Computed values

ωB97M-V//ωB97X-D3(BJ) run on gas-phase dissociation Ta(SiCl3)Cl4⁺ (rearranged) → TaCl4⁺ + SiCl3 (remark: not checked against measurements) finished: dissociation energy at 0 K = 1.05 eV
ωB97M-V//ωB97X-D3(BJ) run on dissociation of GeCl(OH)₃⁺ into GeCl(OH)₂⁺ and OH in the gas phase (remark: not checked against measurements) finished: dissociation energy at 0 K = 1.26 eV